r2SCAN meta-GGA run on an extra C atom in amorphous TaN, mean over cells, at the most stable site (remark: a most stable site has a host atom moved to another place, and a lower one may have been missed; a learned potential made the glass) finished: distance from C to the nearest host atom = 2.11 Å, coordination number of C = 5.7